Li3Cl2F (#139) by revPBE (remark: doubtful) -> harmonic average of the effective mass of holes over crystal directions 1.089 mₑ
GeBiSb3S7 (#156) by DFT (PBE) (remark: doubtful) -> harmonic average of the effective mass of holes over crystal directions 0.508 mₑ
Mg6S4TeSe (#143), ε_biax = -1.2% in the (0001) plane by DFT (PBEsol) (remark: doubtful) -> harmonic average of the effective mass of holes over crystal directions 0.674 mₑ
TiK2As2 (#72) by rev-vdW-DF2 -> harmonic average of the effective mass of holes over crystal directions 0.332 mₑ
ordered Hf0.5Ti0.5O2 (#30), ε_biax = -2.4% in the (001) plane by LAK (remark: doubtful) -> harmonic average of the effective mass of holes over crystal directions 1.387 mₑ
Pb2HfTiO6 (Fm-3m) by r2SCAN meta-GGA -> harmonic average of the effective mass of holes over crystal directions 0.477 mₑ
Al4AsSb3 (R3m) by r2SCAN meta-GGA -> harmonic average of the effective mass of holes over crystal directions 0.218 mₑ
GeHfO4 (F-43m) by PBE+U (remark: doubtful) -> harmonic average of the effective mass of holes over crystal directions 2.909 mₑ
Ti3SrBa2O9 (#8), ε_biax = -1% in the (001) plane by PBE+U (remark: doubtful) -> harmonic average of the effective mass of holes over crystal directions 1.164 mₑ, strain energy Es 2.971 meV per atom, direction-averaged in-plane stress σip (positive for tension) -3.719 GPa
InScYN3 (#156), uniaxially strained by -2% along [0001] by r2SCAN meta-GGA -> harmonic average of the effective mass of holes over crystal directions 0.598 mₑ
Al2GaN3 (#6), uniaxially strained by -0.5% along [010] by DFT (PBE) -> harmonic average of the effective mass of holes over crystal directions 0.601 mₑ, strain energy Es 0.275 meV per atom, uniaxial stress σ (positive in tension) -1.502 GPa
gamma-HMnO2 (P21/c) by r2SCAN meta-GGA -> harmonic average of the effective mass of holes over crystal directions 2.860 mₑ, maximum site-projected spin moment 3.678 μB
ZrO2 (Pca21), +0.5% biaxial strain in the (001) plane by DFT (PBE) -> harmonic average of the effective mass of holes over crystal directions 1.880 mₑ, strain energy Es 0.712 meV per atom, direction-averaged in-plane stress σip (positive for tension) 1.919 GPa
Mg4SrBaP4 (#164) by GLLB-SC -> harmonic average of the effective mass of holes over crystal directions 0.425 mₑ
Al12As9SbP2 (Pm), +2.4% biaxial strain in the (010) plane by DFT (PBEsol) -> harmonic average of the effective mass of holes over crystal directions 0.228 mₑ
CsSnClI2 (Pmmm), -0.5% uniaxial strain along [010] by PBE+D3(BJ) -> harmonic average of the effective mass of holes over crystal directions 0.348 mₑ, strain energy Es 0.183 meV per atom, uniaxial stress σ (positive in tension) -0.288 GPa